C2H2 adsorbed on Al-terminated NiAl(100) / RPBE//rev-vdW-DF2 (remark: the same calculation in rev-vdW-DF2 missed its lab check on binding energies) / adsorption Gibbs free energy ΔG_ads(T, p) at T = 200 °C and p = 10 Pa, harmonic approximation: -1.30 eV / adsorption Gibbs free energy ΔG_ads(T, p) at T = 300 °C and p = 10 Pa, harmonic approximation: -1.04 eV / adsorption Gibbs free energy ΔG_ads(T, p) at T = 400 °C and p = 10 Pa, harmonic approximation: -0.78 eV
Al(C2H5)2Cp adsorbed on Al/Ru-terminated RuAl(110) / optB88-vdW//rev-vdW-DF2 (remark: the same calculation in rev-vdW-DF2 missed its lab check on binding energies; an adsorbate's ring lies on the surface, and has nearly left its metal) / adsorption Gibbs free energy ΔG_ads(T, p) at T = 200 °C and p = 10 Pa, harmonic approximation: -1.42 eV / adsorption Gibbs free energy ΔG_ads(T, p) at T = 300 °C and p = 10 Pa, harmonic approximation: -1.08 eV / adsorption Gibbs free energy ΔG_ads(T, p) at T = 400 °C and p = 10 Pa, harmonic approximation: -0.73 eV